Computed values

rev-vdW-DF2 run on Ru(C2H5) + O → Ru(CH3CH) + OH reaction with all species adsorbed on Ru(10-15) (remark: this method missed its lab check) finished: ΔE‡ from the separately adsorbed reactants = 1.18 eV